Computed values

When the aqueous half-reaction [MoO(OH)(H2O)4]²⁺ + e⁻ ⇌ [Mo(OH)3(H2O)3]⁺ is calculated with ωB97M-V/SMD//B3LYP-D4 with 12 explicit outer waters (remark: the method's mean absolute error on like measurements is 0.19 V), the standard reduction potential vs. SHE is 0.00 V.

We ran r2SCAN-D4/SMD//B3LYP-D4 with 12 explicit outer waters on the aqueous half-reaction [SnCl(OH)3(H2O)2] + 2 H⁺ + 2 e⁻ ⇌ [SnCl(OH)(H2O)2] + 2 H2O (remark: the method's mean absolute error on like measurements is 0.30 V) and found that its standard reduction potential vs. SHE is 0.01 V.

We ran ωB97M-V/SMD//B3LYP-D4 with 12 explicit outer waters on the redox pair [Fe(C6H4O2)(H2O)4]⁺/[Fe(C6H4O2)(H2O)4]⁰ (aqueous, n = 1) (ligand, in any protonation state: catecholate) (remark: the method's mean absolute error on like measurements is 0.19 V; a ligand is largely a radical, so the oxidation state is only formal) and found that its standard reduction potential vs. SHE is 0.57 V.

When the aqueous half-reaction [Pd(OH)2(H2O)4]²⁺ + 2 e⁻ ⇌ [Pd(OH)2(H2O)2] + 2 H2O is calculated with ωB97M-V/SMD//B3LYP-D4 with no outer waters and a literature proton hydration energy (remark: this method missed its lab check; the method's mean absolute error on like measurements is 0.49 V), the standard reduction potential vs. SHE is 1.92 V.